bare 4H-SiC(112̄0), surface C atom (bonded to 3 Si, and to C of the adsorbate; level with the adsorbate-free surface's top heavy atom) beside intact adsorbed acetylacetone (enol), areal coverage of 0.93 per square nanometer by PBEsol ΔSCF on r²SCAN+rVV10 geometries (remark: at best metastable, as a reacted form is lower) => C 1s binding energy (referenced to the vacuum level of the adsorbate-free surface, calibrated to one measured line) 288.50 eV, ΔEB(C 1s) relative to the substrate line 0.40 eV
(101) surface of α-cristobalite SiO₂ with a single-silanol density of 4.9 nm⁻², C atom (in C4H10InO3; bonded to 3 H and C; one of 2 alike) of the adsorbed product of the step O-InEt2* + O3 → O-InEt(OOOEt)* (earlier: InEt3 binds at O-H and loses Et as C2H6), areal coverage of 0.61 per square nanometer by PBEsol ΔSCF on r²SCAN+rVV10 geometries (remark: its lab check passed, but had no case like this; the product may have lower forms) => C 1s binding energy (referenced to the vacuum level of the adsorbate-free surface, calibrated to one measured line) 290.30 eV
Si(100)-(2×1) with the dangling bond of every dimer atom saturated by one F, C atom (in C8H24N4Zr; bonded to 3 H and N; one of 8 alike) of reacted Zr(NMe2)4 (split into C4H12F2N2Zr (with F2 from the slab, with no bond to the surface) and 2 × C2H6N (on Si)), areal coverage of 0.85 per square nanometer by HSE06 ΔSCF on r²SCAN+rVV10 geometries (remark: its lab check passed, but had no case like this; other products may be lower) => C 1s binding energy (referenced to the vacuum level of the adsorbate-free surface, calibrated to one measured line) 291.03 eV
amorphous Al2O3 with 7.2 OH per nm², C atom (in a molecule with no bond to the surface; bonded to O and W; one of 6 alike) of intact adsorbed W(CO)6, coverage 0.90 per nm² by HSE06 ΔSCF on r²SCAN+rVV10 geometries (remark: its lab check passed, but had no case like this; one small patch, and a learned potential made the glass; the surface is metastable, as it has a lower form; a bond of the surface opens) => C 1s binding energy (referenced to the vacuum level of the adsorbate-free surface, calibrated to one measured line) 292.93 eV